Compound & Symmetry & System & Functional & Remark & Result & measured \\
\hline
chalcopyrite ZnSiP$_{2}$ & I-42d & +1.6% uniaxial strain parallel to [100] & r²SCAN & - & lattice constant c 10.40 Å; density 3.398 g/cm³; mean distance to the nearest neighbour 2.284 Å; shortest distance from Zn to its first shell of neighbours 2.368 Å; longest distance from Zn to its first shell of neighbours 2.370 Å; mean transverse strain -0.468 % & unstrained ZnSiP2 (chalcopyrite, I-42d): a = 5.4, c = 10.441 Å (298 K), density = 3.35 g/cm³ (pycnometric) \\
fluorite-type NiSi$_{2}$ & - & -0.75% biaxial strain parallel to (110) & GFN1-xTB (tight binding) & - & energy relative to the unstrained cell 0.452 meV/atom; mean in-plane stress, positive in tension -0.606 GPa & - \\
Pt6SnPb5 & R32 & -2.25% biaxial strain in the (0001) plane & r²SCAN & - & volume 21 Å³/atom & - \\
Cd2AsBr & #122 & - & HISS & - & computed smallest direct gap 1.794 eV; hole mass (harmonic mean over directions) 0.825 m_e; shear modulus (Hill average) 10.65 GPa; Young's modulus (Hill average) 28.97 GPa; elastic constant C11 39.16 GPa; elastic constant C12 30.65 GPa & - \\
HfTiNi2Ge2 & R3m & - & r2SCAN+rVV10 & - & volume 15 Å³/atom & - \\
AuAsTe$_{4}$ & C2/m & at 1.5 GPa & GGA-PBEsol & - & lowest optical phonon at the zone centre (negative if imaginary) 50.22 cm⁻¹ & - \\
Sn2OFBr & Cmme & - & GGA-PBEsol & - & computed band gap 1.4 eV & - \\
Ta$_{2}$Te & P4/nmm & - & rVV10 & without LO-TO splitting & highest zone-center phonon 176 cm-1 & - \\